AlB2-type beryllium diboride / PBE / net magnetic moment 0.00 μB/atom
C4H2S4 (space group P1) / r2SCAN+D4 / density 1.90 g/cm³
ZrBa₆O₈ (space group Fm3̄m, No. 225) / HSE06 / volume 20.7 Å³/atom
HfAsO₄Cl (space group P4/n, No. 85) / r²SCAN / volume 16.7 Å³/atom
BaBeO2 (space group I4/mcm) / r2SCAN+rVV10 / shear modulus 36 GPa / Young's modulus 92 GPa
LaLuO₃ (lanthanum lutetium oxide) (space group Pnma, No. 62) / PBE / volume 14.9 Å³/atom
RaBaZrPoO6 (space group R3) / HSE06 / calculated band gap 3.88 eV
FeCoCsO₄ (space group I4̄, No. 82) / r2SCAN+U+rVV10 / net magnetic moment 0.00 μB/atom
marcasite-type MnSb2 (space group Pnnm) / r²SCAN / shear modulus 31 GPa / Young's modulus 78 GPa
BeGdSi (space group I4₁md, No. 109) / r²SCAN / bulk modulus 94 GPa
CoFeSi (space group Immm, No. 71) / r²SCAN / density 7.41 g/cm³ / energy above competing phases 37 meV/atom / cohesive energy 5.04 eV/atom / states at Fermi level 0.24 per eV per atom
PtV₆Si (space group Pm3̄, No. 200) / r²SCAN / calculated band gap 0.00 eV